DFT results

compound & space group & system & functional & remark & result \\
\hline
2H-AlN & - & silicon–lithium complex (Si$_\text{Al}$–Li$_\text{Al}$), charge 0, spin 1/2, about C1 symmetry, nucleus: N with 3 Al at 1.88 to 1.89 Å and 1 Li at 2.36 Å, with the most spin & HSE & - & a$_{iso}$(¹⁴N) 22.2 MHz; ¹⁴N anisotropic hyperfine constant b (A∥ = a + 2b) 34.8 MHz; ¹⁴N nuclear quadrupole coupling constant 5.38 MHz; quadrupolar asymmetry parameter η$_{Q}$ 0.02; integrated spin magnetization in the atom's Voronoi volume 0.744 electrons; local s-channel spin population (PAW-sphere projection) 0.017 electrons \\
h-BN & - & boron–aluminum complex (B$_\text{N}$–Al$_\text{B}$), at the measured lattice, charge +1, spin 1/2, about Cs symmetry, nucleus: N with 3 B at 1.45 Å, 3.15 Å from the atom with the most spin, mean of 2 alike & r2SCAN on HSE06 geometries & in a test radical the isotropic part was over 25% off the all-electron value & a$_{iso}$(¹⁴N) 3.43 MHz; ¹⁴N anisotropic hyperfine constant b (A∥ = a + 2b) 1.28 MHz \\
wurtzite GaN & P63mc & Pb on Ga's site, charge 0, spin 1/2, about C3v symmetry, nucleus: N with 3 Ga at 1.92 to 1.93 Å and 1 Pb at 2.23 Å, 3.66 Å from the atom with the most spin, mean of 3 alike & r2SCAN on HSE06 geometries & in a test radical the isotropic part was over 25% off the all-electron value & a$_{iso}$(¹⁴N) 53.6 MHz; ¹⁴N anisotropic hyperfine constant b (A∥ = a + 2b) 8.44 MHz \\